Calculated properties

[DFT (r2SCAN)] Sc3AlN4 (I-43m): density = 4.25 g/cm³, energy above competing phases = 130 meV/atom, cohesive energy = 6.27 eV/atom
[DFT (PBEsol)] KSbO3-type Bi3Os3O11: density = 11.27 g/cm³, energy above competing phases = -13 meV/atom, states at Fermi level = 0.44 per eV per atom
[DFT (r2SCAN)] RhTl3H6 (R-3m), without spin polarization: density = 8.30 g/cm³, cohesive energy = 2.49 eV/atom
[r2SCAN+rVV10] MgBeS2 (Pmn21): density = 2.50 g/cm³, energy above competing phases = 77 meV/atom, cohesive energy = 4.36 eV/atom